First-principles data

| crystal | case | method | remark | Gibbs free energy of activation ΔG‡ at 25 °C for the greatest climb from the reactants or any previously reached minimum [kJ mol⁻¹] | per-bond log10 TST rate (rate in s⁻¹) for 1 M etchant at T = 25 °C |
|---|---|---|---|---|---|
| wet-etch step in which HF in water breaks the Sc-N bond of the ScN cluster model Sc(OH)2(H2O)-NHSc(OH)2(H2O) | 3 additional explicit H₂O, etchant at 1 mol L⁻¹, path starting with binding of the new group at the metal center | LC-ωPBE-D3(BJ)/SMD//B3LYP-D4 | this method missed its lab check; the metal has fewer neighbors than in many solids, so may react far more easily than its film; the metal may hold too few waters; ωB97M-V's barriers on metals are below measured ones; forms with a further bridge, which can be much lower, were left out | 62.3 | 1.9 |
| aqueous cleavage of the Ge-S bond of Ge(OH)3-SGeH3 (a cluster model of sulfur-passivated germanium) by HF2⁻ | 3 additional explicit water molecules, 1 M etchant, associative mechanism | ωB97M-V/C-PCM//B3LYP-D4 | this method missed its lab check | 49.8 | 4.1 |